{"compound": "HfZr2", "space_group": "P-6m2", "method": "HSE06", "average DOS within approximately ±0.2 eV of the Fermi level [states/eV per atom]": 0.656, "mean Fermi speed [10⁵ m/s]": 3.174}
{"compound": "CdSnO₃ (cadmium metastannate)", "space_group": "P2₁/m", "system": "-2.25% uniaxial strain along [010]", "method": "PBEsol", "remark": "without LO-TO splitting", "highest-frequency Γ mode without LO–TO splitting [1/cm]": 657}
{"compound": "ZnHgSTe", "space_group": "R3m", "method": "MACE-MPA-0 (machine-learned potential)", "shear modulus (VRH average) [GPa]": 15.69, "Hill-averaged Young's modulus [GPa]": 41.90, "elastic constant C11 [GPa]": 62.57, "elastic constant C12 [GPa]": 30.31, "elastic constant C13 [GPa]": 27.85, "elastic constant C33 [GPa]": 88.02}
{"compound": "Sn₈Ni₂AuPd", "space_group": "I4/mmm", "method": "HSE06", "formation energy from the elements [eV per atom]": -0.20}
{"compound": "AgErTe2", "space_group": "R-3m", "method": "PBEsol", "mean Fermi speed [10⁵ m/s]": 0.856, "spin polarization P close to the Fermi level [%]": -81.62, "largest on-site spin moment [μB]": 2.571}
{"compound": "AuPS₂", "space_group": "Pm", "system": "+2% biaxial strain in the (100) plane, other dimensions held", "method": "vdW-DF2", "remark": "without LO-TO splitting", "highest-frequency Γ mode without LO–TO splitting [1/cm]": 514}
{"compound": "Ba2Bi2O7", "space_group": "Imma", "method": "r2SCAN", "remark": "without LO-TO splitting", "highest-frequency Γ mode without LO–TO splitting [1/cm]": 635}
{"compound": "Mg2NbCu3", "space_group": "P4/mmm", "method": "r2SCAN", "calculated density [g/cm3]": 6.139, "average nearest-neighbor distance [Å]": 2.704, "lattice constant a [Å]": 2.915, "c [Å]": 10.57, "Cu-site bond length averaged over the 12 nearest neighbours [Å]": 2.780}